First-principles data

Calculations on a neutral germanium vacancy defect (site 1 of 4) in RhNi3Ge4 in Pm (32-atom supercell) with HSE06 yield a D(E) averaged from about 0.4 eV below to about 0.4 eV above E_F of 0.284 states/eV per atom.
Calculations on BaAuGa2 in Cmcm with HSE06 (remark: doubtful: it includes the strain energy of another functional's geometry) yield a formation energy per atom of -0.5 eV atom⁻¹.
With HSE06, we obtain for La4PS3 in I4/mmm a volume of 26 Å^3/atom.
Calculations on the (100) surface of Cs2SnCl2At2 in I4/mmm (13.9 Å film) with r²SCAN+D3(BJ)-ATM yield a surface energy per unit area of 0.2 J/m².
Calculations on the (100) surface of Zr3SnN in Cmcm (3.4 Å film) with HSE06 (remark: doubtful: it includes the strain energy of another functional's geometry) yield a surface energy per unit area of 1.8 J/m².
With TM, we obtain for K2HOCl in P21/m a calculated energy gap of 3.7 eV.
With LDA, we obtain for the (010) surface of In5P2Sb3 in Immm (11.5 Å film) a D(E) averaged from about 0.2 eV below to about 0.2 eV above E_F of 0.397 states/eV per atom.
With r2SCAN, we obtain for ordered Ba0.2Sr0.8O(010) surface in C2/m (film thickness 5.5 Å) a calculated lowest direct band-gap energy E_dir of 1.519 eV.
Calculations on a (11-20) film of KPtF6 (about 7 Å thick, with N for the outermost F) with HSE06 yield a calculated energy gap of 0.0 eV.
Calculations on CsRbAg2S6 in C2 with PET-OMat-S+D3(BJ) (machine-learned potential) yield a formation energy per atom of -0.5 eV atom⁻¹.
Calculations on Sn substituting for Bi in LaGaSbBi in P21 (1 in 8) with HSE06 yield a calculated highest occupied to lowest unoccupied eigenvalue gap of 0.000 eV.
Calculations on a neutral carbon vacancy defect (site 1 of 3) in Ge8Si5C3 in Cm (48 atoms per supercell, pure elements as reference) with HSE06 (remark: doubtful: it includes the strain energy of another functional's geometry) yield a ΔE_f of -0.4 eV.
Calculations on Pd2Te(001) surface in I4/mmm (film thickness 16.5 Å) with r2SCAN yield an average nearest-neighbour interatomic distance of 2.671 Å, a geometric slab thickness excluding atomic radii of 14.53 Å and a minimum atomic pair distance r_min of 2.579 Å.
Calculations on the (110) surface of Co3PdNi2 in P4/mmm (7.1 Å film) with HISS (remark: doubtful: the cells may be in different spin or electronic states, so their differences needn't come from the stated change) yield a D(E) averaged from about 0.2 eV below to about 0.2 eV above E_F of 0.165 states/eV per atom and a largest atomic spin magnetic moment of 2.480 Bohr magnetons.
Calculations on Al2InGaTeSe3 in Pm with rev-vdW-DF2 yield a formation energy per atom of -0.5 eV atom⁻¹.
With PBEsol, we obtain for Ta5Mn4Fe(101) surface in P4/mmm (film thickness 8.9 Å) (remark: doubtful) a surface energy per unit area of 3.5 J/m².